DFT results

tetragonal CoSi₂ (cobalt disilicide) in I4/mcm, No. 140 | r²SCAN | computed band gap Eg: 0.00 eV
cubic ordered AlSb₀.₂₅As₀.₇₅ in P4̄3m, No. 215 | r2SCAN+rVV10 | ΔEf: -0.48 eV atom⁻¹